Computed values

2-atom Ru cluster on chlorinated monoclinic HfO2(-111), with 2.3 terminal Cl and 6.9 bridging Cl per nm², putative ground state, reactive adsorption included by rev-vdW-DF2 (remark: the same calculation in r2SCAN+rVV10 missed its lab check; may include a change of the surface itself; it reacts with the surface, and a lower structure may well be missing) → island binding energy per atom with respect to well-separated adatoms (> 0 if bound) 0.08 eV, formation energy per atom relative to the bulk metal 2.95 eV, per-atom atomization energy of the supported cluster, to free atoms and the bare surface 4.21 eV
Mo_5 cluster on TiN(111) with NH at 100% of the next-layer N sites, lowest-energy geometry found, no chemical reaction with the support by RPBE (remark: the same calculation in r2SCAN+rVV10 missed its lab check; rests on an intact structure that is metastable against reacting with the surface; an idealized termination) → island binding energy per atom with respect to well-separated adatoms (> 0 if bound) 0.92 eV, adatom detachment energy (one atom, final state an isolated adatom) 1.11 eV, formation energy per atom relative to the bulk metal 2.26 eV, per-atom atomization energy of the supported cluster, to free atoms and the bare surface 3.39 eV, fragmentation energy into adsorbed clusters of 3 and 2 atoms 2.56 eV
Rh_6 supported on α-cristobalite SiO₂(101) with Si-CH₃ groups at a coverage of 4.9 nm⁻², lowest-energy geometry found, no chemical reaction with the support by PBEsol (remark: the same calculation in r2SCAN+rVV10 missed its lab check; an atom lies within the surface; rests on an intact structure that is metastable against reacting with the surface) → island binding energy per atom with respect to well-separated adatoms (> 0 if bound) 1.44 eV, adatom detachment energy (one atom, final state an isolated adatom) 2.13 eV
Co_6/1T-PtSe₂ (monolayer), lowest-energy geometry found, no chemical reaction with the support by PBEsol (remark: the same calculation in r2SCAN+rVV10 missed its lab check; a larger cell may hold a lower, longer shape; rests on an intact structure that is metastable against reacting with the surface; the program warned about an electronic state; a cluster changed between flat and heaped in this method; the flat form isn't level) → island binding energy per atom with respect to well-separated adatoms (> 0 if bound) 0.82 eV, adatom detachment energy (one atom, final state an isolated adatom) 1.28 eV, formation energy per atom relative to the bulk metal 1.93 eV, per-atom atomization energy of the supported cluster, to free atoms and the bare surface 3.88 eV, fragmentation energy into adsorbed clusters of 4 and 2 atoms 1.99 eV
a 3-atom W cluster on bare tetragonal W2N(001), of the β-Mo2N type, lowest form found, unreacted with the surface by PBEsol (remark: the same calculation in r2SCAN+rVV10 missed its lab check; rests on an intact structure that is metastable against reacting with the surface; the surface is metastable, as it has a lower form) → island binding energy per atom with respect to well-separated adatoms (> 0 if bound) 0.64 eV, adatom detachment energy (one atom, final state an isolated adatom) 1.41 eV, formation energy per atom relative to the bulk metal 1.84 eV, per-atom atomization energy of the supported cluster, to free atoms and the bare surface 7.30 eV
2-atom In cluster on Ru(0001), with a full layer of H in fcc hollows, lowest-energy geometry found, no chemical reaction with the support by PBEsol (remark: the same calculation in r2SCAN+rVV10 missed its lab check) → island binding energy per atom with respect to well-separated adatoms (> 0 if bound) 0.04 eV, adatom detachment energy (one atom, final state an isolated adatom) 0.07 eV, per-atom atomization energy of the supported cluster, to free atoms and the bare surface 2.59 eV
Ru_3 on clean distorted-cubic TaN(100), lowest-energy geometry found, no chemical reaction with the support by r2SCAN+rVV10 (remark: this method missed its lab check; rests on an intact structure that is metastable against reacting with the surface; the slab's magnetism may be an artefact; a soft, vacancy-free slab, unlike the real crystal) → island binding energy per atom with respect to well-separated adatoms (> 0 if bound) 0.43 eV
Sn6 cluster on H-terminated Si(111) (one H per top Si atom), lowest-energy geometry found, no chemical reaction with the support by rev-vdW-DF2 (remark: the same calculation in r2SCAN+rVV10 missed its lab check) → island binding energy per atom with respect to well-separated adatoms (> 0 if bound) 1.95 eV
Ru_6/β-Si₃N₄(101̄0), NH₂ density 4.5 nm⁻², NH density 4.5 nm⁻², lowest-energy geometry found, no chemical reaction with the support by r2SCAN+rVV10 (remark: this method missed its lab check; may include a change of the surface itself; rests on an intact structure that is metastable against reacting with the surface) → island binding energy per atom with respect to well-separated adatoms (> 0 if bound) 2.52 eV
Pt3 cluster on Ag(111), lowest-energy geometry found, no chemical reaction with the support by r2SCAN+rVV10 (remark: this method missed its lab check) → island binding energy per atom with respect to well-separated adatoms (> 0 if bound) 0.60 eV, adatom detachment energy (one atom, final state an isolated adatom) 1.08 eV, formation energy per atom relative to the bulk metal 1.47 eV, per-atom atomization energy of the supported cluster, to free atoms and the bare surface 4.64 eV
Ni3 cluster on Rh(111), lowest-energy geometry found, no chemical reaction with the support by r2SCAN+rVV10 (remark: this method missed its lab check; the slab's magnetism may be an artefact) → island binding energy per atom with respect to well-separated adatoms (> 0 if bound) 0.35 eV, adatom detachment energy (one atom, final state an isolated adatom) 0.77 eV, formation energy per atom relative to the bulk metal 0.72 eV, per-atom atomization energy of the supported cluster, to free atoms and the bare surface 4.13 eV
a 6-atom Au cluster on bare Ge(100), with buckled dimers (p(2×2)), lowest form found, unreacted with the surface by HSE06+D3(BJ)//r2SCAN+rVV10 (remark: the same calculation in r2SCAN+rVV10 missed its lab check; may include a change of the surface itself; rests on an intact structure that is metastable against reacting with the surface) → island binding energy per atom with respect to well-separated adatoms (> 0 if bound) 0.39 eV
Mo cluster of 6 atoms on the hydroxylated α-Al₂O₃(0001) surface, with 15.3 bridging OH per nm², lowest-energy geometry found, no chemical reaction with the support by HSE06+D3(BJ)//r2SCAN+rVV10 (remark: the same calculation in r2SCAN+rVV10 missed its lab check; rests on an intact structure that is metastable against reacting with the surface) → island binding energy per atom with respect to well-separated adatoms (> 0 if bound) 2.13 eV, per-atom atomization energy of the supported cluster, to free atoms and the bare surface 2.88 eV, fragmentation energy into adsorbed clusters of 4 and 2 atoms 3.78 eV
Ru6 cluster on Cu(111), lowest-energy geometry found, no chemical reaction with the support by r2SCAN+rVV10 (remark: this method missed its lab check) → island binding energy per atom with respect to well-separated adatoms (> 0 if bound) 1.42 eV, adatom detachment energy (one atom, final state an isolated adatom) 2.06 eV, formation energy per atom relative to the bulk metal 1.79 eV, per-atom atomization energy of the supported cluster, to free atoms and the bare surface 4.88 eV, fragmentation energy into adsorbed clusters of 4 and 2 atoms 1.92 eV, fragmentation energy into adsorbed clusters of 3 and 3 atoms 2.17 eV
Ti_6/MgO(100) (clean surface), lowest-energy geometry found, no chemical reaction with the support by PBEsol (remark: the same calculation in r2SCAN+rVV10 missed its lab check) → island binding energy per atom with respect to well-separated adatoms (> 0 if bound) 2.03 eV, adatom detachment energy (one atom, final state an isolated adatom) 2.31 eV, formation energy per atom relative to the bulk metal 1.87 eV, per-atom atomization energy of the supported cluster, to free atoms and the bare surface 3.95 eV, fragmentation energy into adsorbed clusters of 4 and 2 atoms 2.90 eV, fragmentation energy into adsorbed clusters of 3 and 3 atoms 3.88 eV
a 3-atom In cluster on bare AlN(10-10), lowest form found, unreacted with the surface by PBEsol (remark: the same calculation in r2SCAN+rVV10 missed its lab check) → island binding energy per atom with respect to well-separated adatoms (> 0 if bound) 0.38 eV, adatom detachment energy (one atom, final state an isolated adatom) 0.68 eV, per-atom atomization energy of the supported cluster, to free atoms and the bare surface 2.43 eV
a 3-atom Rh cluster on bare ZrN(100), lowest form found, unreacted with the surface by PBEsol (remark: the same calculation in r2SCAN+rVV10 missed its lab check) → island binding energy per atom with respect to well-separated adatoms (> 0 if bound) 0.40 eV, adatom detachment energy (one atom, final state an isolated adatom) 0.55 eV, formation energy per atom relative to the bulk metal 1.04 eV, per-atom atomization energy of the supported cluster, to free atoms and the bare surface 5.63 eV
Ni3 cluster on Ti(0001), lowest-energy geometry found, no chemical reaction with the support by RPBE (remark: the same calculation in r2SCAN+rVV10 missed its lab check; the slab's magnetism may be an artefact) → island binding energy per atom with respect to well-separated adatoms (> 0 if bound) 0.12 eV, adatom detachment energy (one atom, final state an isolated adatom) 0.22 eV, formation energy per atom relative to the bulk metal -0.37 eV, per-atom atomization energy of the supported cluster, to free atoms and the bare surface 4.50 eV
4-atom Mo cluster on bare Si0.5Ge0.5(100), with buckled dimers (p(2×2)), lowest-energy geometry found, no chemical reaction with the support by rev-vdW-DF2 (remark: the same calculation in r2SCAN+rVV10 missed its lab check; may include a change of the surface itself; an atom lies within the surface; a much lower form may have been missed; rests on an intact structure that is metastable against reacting with the surface; the flat form isn't level) → island binding energy per atom with respect to well-separated adatoms (> 0 if bound) 0.83 eV, adatom detachment energy (one atom, final state an isolated adatom) 1.00 eV, formation energy per atom relative to the bulk metal 1.45 eV, per-atom atomization energy of the supported cluster, to free atoms and the bare surface 5.31 eV, fragmentation energy into adsorbed clusters of 2 and 2 atoms 1.23 eV
Sn_3/GaN(101̄0) (clean surface), lowest-energy geometry found, no chemical reaction with the support by PBEsol (remark: the same calculation in r2SCAN+rVV10 missed its lab check) → island binding energy per atom with respect to well-separated adatoms (> 0 if bound) 0.58 eV, adatom detachment energy (one atom, final state an isolated adatom) 0.96 eV
2-atom Mo nanocluster on ML h-BN, lowest-energy geometry found, no chemical reaction with the support by rev-vdW-DF2 (remark: the same calculation in r2SCAN+rVV10 missed its lab check; a cluster changed between flat and heaped in this method; the flat form isn't level) → island binding energy per atom with respect to well-separated adatoms (> 0 if bound) 2.20 eV, adatom detachment energy (one atom, final state an isolated adatom) 4.39 eV, formation energy per atom relative to the bulk metal 4.31 eV, per-atom atomization energy of the supported cluster, to free atoms and the bare surface 2.45 eV
cluster of 3 Ir atoms on bare CoSi₂(111) ending in Si-Co-Si, putative ground state, reactive adsorption included by r2SCAN+rVV10 (remark: this method missed its lab check; it reacts with the surface, and a lower structure may well be missing) → island binding energy per atom with respect to well-separated adatoms (> 0 if bound) 0.05 eV, formation energy per atom relative to the bulk metal -0.45 eV, per-atom atomization energy of the supported cluster, to free atoms and the bare surface 8.03 eV
Pt5 cluster on Ir(111), lowest-energy geometry found, no chemical reaction with the support by RPBE (remark: the same calculation in r2SCAN+rVV10 missed its lab check; a larger cell may hold a lower, longer shape) → island binding energy per atom with respect to well-separated adatoms (> 0 if bound) 0.30 eV, adatom detachment energy (one atom, final state an isolated adatom) 0.53 eV, formation energy per atom relative to the bulk metal 0.31 eV, per-atom atomization energy of the supported cluster, to free atoms and the bare surface 4.52 eV, fragmentation energy into adsorbed clusters of 3 and 2 atoms 0.55 eV
Pd3 cluster on Ta(110), lowest-energy geometry found, no chemical reaction with the support by r2SCAN+rVV10 (remark: this method missed its lab check) → island binding energy per atom with respect to well-separated adatoms (> 0 if bound) 0.03 eV, adatom detachment energy (one atom, final state an isolated adatom) 0.07 eV, per-atom atomization energy of the supported cluster, to free atoms and the bare surface 5.49 eV
cluster of 2 Au atoms on graphene, lowest-energy geometry found, no chemical reaction with the support by r2SCAN+rVV10 (remark: this method missed its lab check) → island binding energy per atom with respect to well-separated adatoms (> 0 if bound) 1.22 eV, adatom detachment energy (one atom, final state an isolated adatom) 2.44 eV, formation energy per atom relative to the bulk metal 2.10 eV, per-atom atomization energy of the supported cluster, to free atoms and the bare surface 1.72 eV
Ag5/MoS₂ monolayer, freestanding, with 1 in 16 top S atoms vacant, lowest-energy geometry found, no chemical reaction with the support by r2SCAN+rVV10 (remark: this method missed its lab check; each separated part has a vacancy of its own) → island binding energy per atom with respect to well-separated adatoms (> 0 if bound) -0.54 eV, adatom detachment energy (one atom, final state an isolated adatom) -0.78 eV, fragmentation energy into adsorbed clusters of 3 and 2 atoms 0.12 eV
cluster of 4 W atoms on a MoTe₂ monolayer, lowest-energy geometry found, no chemical reaction with the support by r2SCAN+rVV10 (remark: this method missed its lab check; an atom lies within the surface; includes the cost of raising sunken adatoms to the surface; rests on an intact structure that is metastable against reacting with the surface) → island binding energy per atom with respect to well-separated adatoms (> 0 if bound) -0.64 eV, adatom detachment energy (one atom, final state an isolated adatom) 1.14 eV
Al_5/GaAs(110) (clean surface), lowest-energy geometry found, no chemical reaction with the support by r2SCAN+rVV10 (remark: this method missed its lab check; the flat form isn't level) → island binding energy per atom with respect to well-separated adatoms (> 0 if bound) 0.70 eV, formation energy per atom relative to the bulk metal 0.73 eV, per-atom atomization energy of the supported cluster, to free atoms and the bare surface 3.00 eV, fragmentation energy into adsorbed clusters of 3 and 2 atoms 1.52 eV
Rh_4/TaC(100) (clean surface), lowest-energy geometry found, no chemical reaction with the support by r2SCAN+rVV10 (remark: this method missed its lab check) → island binding energy per atom with respect to well-separated adatoms (> 0 if bound) 0.47 eV, adatom detachment energy (one atom, final state an isolated adatom) 0.55 eV, formation energy per atom relative to the bulk metal 0.59 eV, per-atom atomization energy of the supported cluster, to free atoms and the bare surface 5.19 eV, fragmentation energy into adsorbed clusters of 2 and 2 atoms 0.61 eV